Crystal; Space group; System; Theory; Remark; Result
tetragonal Mg1 S1 Se2 Zn2(100) surface; I-4m2; thickness t = 6.0 Å; r2SCAN+SOC; doubtful: it includes the strain energy of another functional's geometry; specific surface energy 0.52 J/m2
tetragonal Mo1 N1 Ta1; P4/nmm; Zr-on-Ta substitution (Zr_Ta), site fraction 1/8; PET-MAD-S 1.6 (machine-learned potential); -; substitution energy -1.20 eV